{"compound": "La on Ti's site in a stack of monoclinic HfO2(010) between TiN(001) electrodes with 7.5 more O per nm²", "system": "in the electrode's outer plane at interface 1, at a site bonded to 5 N + 1 O, 9.4×10¹³ per cm²", "method": "LAK", "remark": "one site in one model", "QTAIM atomic charge of La [e]": 2.01}